Task: estimate the r²SCAN result for Sr2Sc4S5O3 (Amm2) (remark: doubtful: the cell and its end members may not have kept one structure).
Answer: enthalpy of mixing ΔH_mix from the Cmcm end members SrSc2O4 and SrSc2S4 132.7 meV atom⁻¹